Calculated properties

CaCoRuSi2 in I-4m2, 99Ru Mössbauer effect | r2SCAN | Ru IS vs. Ru metal -0.20 mm/s | quadrupolar coupling constant at the Ru nucleus 0.30 mm/s | principal component of the electric field gradient at the ruthenium site 3.90 ×10²¹ V/m² | Ru quadrupolar asymmetry parameter ηQ 0.00
C4H4CaO6 in C2/c | r2SCAN+rVV10 | ΔHf -1.26 eV atom⁻¹